SevenNet-l3i5 (machine-learned potential) gives NbMnCoTl (space group F-43m) (remark: not the ground state) a mean atomic volume of 15.1 Å³/atom.

GGA-PBE gives V4CN3 (space group Pm-3m, #221) (on the lattice of Ti4CN3) an average DOS within approximately ±0.2 eV of the Fermi level of 0.919 states/eV per atom, a Hill-averaged shear modulus G_H of 126.7 GPa, an E_Hill of 309.5 GPa, a C11 of 340.5 GPa, a C44 of 134.0 GPa and a v_L (polycrystal) of 8.021 km s⁻¹.

GGA-PBE gives PbCaTi2O6 (space group P4/mmm, #123) a calculated band gap of 1.88 eV.

GGA-PBEsol gives Zn3Se2Te (space group P-3m1, #164) a density of 6.748 g cm⁻³, a mean NN distance of 2.665 angstrom, a lattice constant a of 3.787 angstrom, a c-axis length of 9.545 angstrom and a ⟨d⟩ from the Zn site to its 6 NNs of 2.706 angstrom.

GGA-PBE predicts that CdZn3Te4 (space group P3m1) (+0.5% uniaxial strain along [0001]) has a calculated direct band gap of 0.784 eV.

PBE+U gives Ag2FeF4 (space group P4122, #91) a mean atomic volume of 15.7 Å³/atom.

GGA-PBEsol predicts that gray antimony (Sb) (at 2 GPa) (remark: doubtful) has an average DOS within approximately ±0.2 eV of the Fermi level of 0.083 states/eV per atom.

PET-MAD-S 1.6 (machine-learned potential) predicts that Ba2PbSn3O9 (space group P4/mmm) has a mean atomic volume of 13.9 Å³/atom.